Cl adatom on CO-precovered, Si-terminated Mo₃Si(110) (3.0 CO per nm²), 1.35 nm² of surface per periodic cell / rev-vdW-DF2 / net Bader charge on the adsorbate: -0.68 e / work function change on adsorption: 0.07 eV / highest harmonic wavenumber of the adsorbate: 255 cm-1
In-Ga-O in the amorphous phase (In:Ga at. ratio 2:1), O atom (bonded to 3 In; 3.34 Å from the defect) at an O vacancy holding one H (charge +1; as H on metal; the missing O was bonded to 2 In and 1 Ga; nearest metals Ga at 2.0 Å, In at 2.1 Å, In at 2.2 Å, In at 3.4 Å and In at 3.6 Å) / HSE06 on r2SCAN geometries (remark: such values missed their lab check; a learned potential made the glass; includes a lasting rearrangement of the glass) / quadrupole coupling C_Q of ¹⁷O: 4.59 MHz